Compound, Symmetry, System, Theory, Remark, Result
ordered Ga0.25Al0.75P, P-43m, electrons, r²SCAN + spin-orbit coupling, -, Seebeck coefficient at 900 K (doping 1e+18 per cm³) -661 μV/K; Seebeck coefficient at 900 K (doping 1e+19 per cm³) -463 μV/K; Seebeck coefficient at 900 K (doping 1e+20 per cm³) -268 μV/K; Seebeck coefficient at 900 K (doping 1e+21 per cm³) -107 μV/K
Mg4 N12 O1 P6, I-43m, holes, r²SCAN + spin-orbit coupling, -, Seebeck coefficient at 900 K (doping 1e+18 per cm³) 857 μV/K; Seebeck coefficient at 900 K (doping 1e+19 per cm³) 659 μV/K; Seebeck coefficient at 900 K (doping 1e+20 per cm³) 460 μV/K; Seebeck coefficient at 900 K (doping 1e+21 per cm³) 260 μV/K
cesium cadmium chloride (Cs3CdCl5), I4/mcm, holes, HSE06 + spin-orbit coupling, "The holes are so heavy that they may hop rather than move in bands, which the calculation assumes", Seebeck coefficient at 900 K (doping 1e+18 per cm³) 807 μV/K; Seebeck coefficient at 900 K (doping 1e+19 per cm³) 608 μV/K; Seebeck coefficient at 900 K (doping 1e+20 per cm³) 409 μV/K; Seebeck coefficient at 900 K (doping 1e+21 per cm³) 207 μV/K
bismuth scandium sulfide (Bi3ScS6), P2_1/m, holes, HSE06 + spin-orbit coupling, -, Seebeck coefficient at 900 K (doping 1e+18 per cm³) 593 μV/K; Seebeck coefficient at 900 K (doping 1e+19 per cm³) 469 μV/K; Seebeck coefficient at 900 K (doping 1e+20 per cm³) 277 μV/K; Seebeck coefficient at 900 K (doping 1e+21 per cm³) 120 μV/K
SrMgSn intermetallic, Pnma, holes, HSE06 + spin-orbit coupling, -, Seebeck coefficient at 900 K (doping 1e+18 per cm³) -48 μV/K; Seebeck coefficient at 900 K (doping 1e+19 per cm³) -38 μV/K; Seebeck coefficient at 900 K (doping 1e+20 per cm³) 50 μV/K; Seebeck coefficient at 900 K (doping 1e+21 per cm³) 62 μV/K
silver copper aluminum telluride (AgCuAl2Te4), I-42m, electrons, HSE06 + spin-orbit coupling, -, Seebeck coefficient at 900 K (doping 1e+18 per cm³) -537 μV/K; Seebeck coefficient at 900 K (doping 1e+19 per cm³) -345 μV/K; Seebeck coefficient at 900 K (doping 1e+20 per cm³) -182 μV/K
marcasite-type iron diphosphide, Pnnm, holes, r²SCAN + spin-orbit coupling, "The undoped crystal's own electrons and holes change the coefficient by 10 μV/K or more up to 10¹⁹ per cm³ at 600 K and up to 10²⁰ at 900 K, and the second set's often at heavier doping and lower temperature too. Those values, of which some even have their sign reversed, hang on the gap, and on giving electrons and holes the same relaxation time. r2SCAN usually makes a gap too narrow. HSE06 gives these bands a gap of 1.54 eV", Seebeck coefficient at 900 K (doping 1e+18 per cm³) -168 μV/K; Seebeck coefficient at 900 K (doping 1e+19 per cm³) -48 μV/K; Seebeck coefficient at 900 K (doping 1e+20 per cm³) 426 μV/K; Seebeck coefficient at 900 K (doping 1e+21 per cm³) 303 μV/K
C9H6O7Sr, P-1, electrons, HSE06 + spin-orbit coupling, "The electrons are so heavy that they may hop rather than move in bands, which the calculation assumes", Seebeck coefficient at 900 K (doping 1e+18 per cm³) -729 μV/K; Seebeck coefficient at 900 K (doping 1e+19 per cm³) -530 μV/K; Seebeck coefficient at 900 K (doping 1e+20 per cm³) -331 μV/K; Seebeck coefficient at 900 K (doping 1e+21 per cm³) -121 μV/K